Simulation summary

r2SCAN+rVV10 gives an isolated Ta atom on suspended single-layer h-BN containing a hexavacancy whose 6 edge atoms are each passivated by one H (at the global minimum of the potential energy surface) (remark: a lower state that displaces an atom of the sheet isn't counted) a shortest Ta-N distance of 2.28 Å.
ωB97X-D3(BJ) predicts that gaseous Ta(NtBu)(NH2)⁻ (doublet, anion of: amido(tert-butylimido)tantalum) has a shortest central atom–ligand distance d(Ta–N) of 1.807 Å, a center-to-ligand d_max(Ta–N) of 2.050 Å and an angle between two Ta–N bonds of 141 °.
r2SCAN gives hexagonal N1 Ta1 (No. 187) (WC structure, sheared on the (101̄1) plane in the [1̄21̄0] direction, all other stresses zero) a d_min(Ta–N) at peak stress (neighbor pairs of the unstrained lattice) of 2.12 Å and a longest Ta-N distance at maximum stress among pairs that are neighbours in the undeformed lattice of 2.53 Å.
ωB97X-D3(BJ) predicts that gaseous Ta(NtBu)(NEtMe)3⁻ (doublet, anion of: (tert-butylimido)tris(ethylmethylamido)tantalum (TBTEMT)) (remark: the ion is at best metastable) has a shortest central atom–ligand distance d(Ta–N) of 1.828 Å, a center-to-ligand d_max(Ta–N) of 2.092 Å, a smallest N–Ta–N bond angle of 89 ° and a maximum bond angle θ(N-Ta-N) of 126 °.